Calculated properties

formula  space group  system  measured  method  remark  result
ordered MoS1.5Se0.5  No. 187  -  -  DFT-LDA  doubtful: it includes the strain energy of another functional's geometry  E_form -1.06 eV per atom
LuCdGe  No. 186  -  -  r2SCAN meta-GGA  -  E_form -0.39 eV per atom
SnSiO4  C2  -  -  DFT (PBE)  -  volume 18.4 Å³ per atom
TiGe  No. 216  on the lattice of SnGe  -  HSEsol  -  computed minimum direct band gap 0.903 eV
HfCo6Ge6  No. 191  -2% uniaxial strain along [11-20]  -  DFT (PBEsol)  -  mean ε_trans 0.461 %
K2TaNbO6  Fm-3m  -  -  DFT (PBE)  -  volume 13.0 Å³ per atom
ordered Hg0.5Zn0.5Te  No. 156  -  -  Stillinger-Weber (force field)  -  volume 30.9 Å³ per atom
InScSTe2  -  sheet  -  DFT (PBEsol)  -  min. optical phonon freq. at Γ (imag. as negative) 21.28 1/cm
calcium carbodiimide (CaCN2)  No. 166  -1% biaxial strain in the (0001) plane  unstrained CaCN2 (F5_1 type, R-3m): a = 3.68, c = 14.88 Å; unstrained CaCN2 (hexagonal, R-3m): density = 2.29 g/cm³ (298 K)  DFT (PBEsol)  -  c lattice constant 14.86 angstrom; ρ 2.358 g/cm^3; mean nearest-neighbour (NN) spacing 1.534 angstrom; min. C–1NN distance 1.234 angstrom; longest C–X distance (X = first-shell neighbor) 1.234 angstrom; strain perpendicular to the (0001) plane 0.541 %
In3GaAs4  R3m  -  -  DFT-LDA  -  volume 26.1 Å³ per atom
ScLaBiFeO6  R3  +2.4% biaxial strain in the (0001) plane, other dimensions held  -  DFT (PBE)  -  largest single-site spin moment (m_max) 4.119 μB
Zn2SO  No. 8  -  -  DFT (PBEsol)  -  computed minimum direct band gap 1.196 eV